Computed values

## a-SiO2/β-Ga2O3(010), O atom (bonded to 1 Si at 1.67 Å and 2 Ga at 1.88 to 1.99 Å; 0.4 Å into the amorphous SiO2 from the interface) in a stack
DFT-HSE06 results
remark: one small model of the interface
intrinsic-atomic-orbital (IAO) charge of O (ground state): -0.83 e

## HfO2/nitrided SiO2/Si(001), O atom (bonded to 3 Hf at 2.03 to 2.06 Å; 4.8 Å into the amorphous HfO2 from the SiO2/HfO2 interface nearest the channel's lower face) in a stack
DFT-HSE06 results
remark: one small model of the interface
intrinsic-atomic-orbital (IAO) charge of O (ground state): -0.73 e

## o-phase Hf0.5Zr0.5O2(100) on an amorphous SiO2 layer, O atom (bonded to 2 Si at 1.62 Å with an angle of 160°; 4.9 Å from the defect's centre; 5.3 Å into the amorphous SiO2 from the interface) at an O vacancy (charge 0; 3.3 Å into the amorphous SiO2 from the interface) in a stack
DFT-HSE06 results
remark: one small model of the interface; the alloy is an ordered stand-in
intrinsic-atomic-orbital (IAO) charge of O (ground state): -0.91 e

## a-Al2O3/a-InGaZnO4 stack, O atom (bonded to 1 H at 0.98 Å, 1 Al at 1.94 Å and 1 Ga at 1.94 Å; bonded to the added H; 0.9 Å into the amorphous InGaZnO4 from the interface) at a Ga vacancy with added 2 H (charge -1; 2.0 Å into the amorphous InGaZnO4 from the interface) in a stack
DFT-HSE06 results
remark: one small model of the interface; includes a wider rearrangement of the stack; a lower structure may be missing
intrinsic-atomic-orbital (IAO) charge of O (ground state): -0.78 e

## SiO2/Si(111) interface, O atom (bonded to 2 Si at 1.61 to 1.65 Å with an angle of 152°; 4.2 Å from the defect's centre; 0.9 Å into the amorphous SiO2 from the interface) at interstitial H (charge -1; 0.6 Å into the amorphous SiO2 from the interface) in a stack
DFT-HSE06 results
remark: one small model of the interface; a lower structure may be missing
intrinsic-atomic-orbital (IAO) charge of O (ground state): -0.91 e

## o-phase HfO2(100) on an amorphous Al2O3 layer, O atom (bonded to 4 Al at 1.78 to 2.03 Å; 1.5 Å into the amorphous Al2O3 from the interface) in a stack
DFT-HSE06 results
remark: one small model of the interface
intrinsic-atomic-orbital (IAO) charge of O (ground state): -0.88 e

## SiO2 on (001)-oriented Si0.75Ge0.25 strained to match the silicon lattice, O atom (bonded to 2 Si at 1.57 to 1.74 Å with an angle of 152°; 3.2 Å from the defect's centre; 2.2 Å into the amorphous SiO2 from the interface) at interstitial H (charge -1; 4.3 Å into the amorphous SiO2 from the interface) in a stack
DFT-HSE06 results
remark: one small model of the interface; the alloy is an ordered stand-in
intrinsic-atomic-orbital (IAO) charge of O (ground state): -0.92 e

## amorphous HfO2 film on a monolayer of MoS2, O atom (bonded to 3 Hf at 2.06 to 2.11 Å; 1.5 Å into the amorphous HfO2 from the interface) in a stack
HSE06 on HSE06+D3(BJ) geometries results
remark: one small model of the interface
intrinsic-atomic-orbital (IAO) charge of O (ground state): -0.79 e